pyrite-type SnO2 (Pa-3) by r2SCAN meta-GGA -> calculated density 7.54 g/cm³, E_compound − E_competing phases 99 meV per atom, cohesive energy of the solid 4.75 eV atom⁻¹ [experiment: SnO2 (P42/mnm): density = 7 g/cm³ (288 to 298 K), cohesive energy = 4.76 eV per atom (heats of formation)]
CdGaSbS (Pmn21) by DD-r²SCANH with spin-orbit coupling -> calculated bandgap 1.06 eV
GaTaO4 (C2/m) by a fit to the RPA's screening (on r²SCAN's bands) -> inverse screening radius 1.39 Å⁻¹
chalcopyrite magnesium silicon arsenide, temperature: 300, mass of: As, mass: 31.0 by Boltzmann equation in r²SCAN, with As's mass set to 31 -> relative coherence contribution to the lattice thermal conductivity at 300 K (BTE, r2SCAN, one element's mass changed) 0.99 %, Γ_4ph/Γ_total of heat-carrying phonons at 300 K (r2SCAN, BTE, mass of one element changed) 7.6 %, phonon MFP at 50% κL accumulation at 300 K from the r2SCAN BTE with the atomic mass of one element modified 192.9 nm, BTE-calculated LTC along the a axis at 300 K using r2SCAN with one element assigned a different mass 22.09 W/mK, b-direction κph at 300 K from the Peierls–Boltzmann equation at the r²SCAN level, with one element assigned a different atomic mass 22.09 W/mK, lattice thermal conductivity along the c axis at 300 K (BTE, r2SCAN, one element's mass modified) 22.17 W/mK